Calculated properties

formula; case; method; remark; transition level above valence band of amorphous InGaZnO4 (+3/+2) [eV]
V_O + N near the interface of a-SiO2 on a-InGaZnO4; 3.3 Å into the amorphous InGaZnO4 from interface 1; DFT-r2SCAN; "one site in one model; one charge is only metastable; the glass itself may hold the carrier; includes a wider rearrangement of the stack; an unsure charge correction; its depth differs with its charge; the same calculation in HSE06 missed its lab check"; 1.57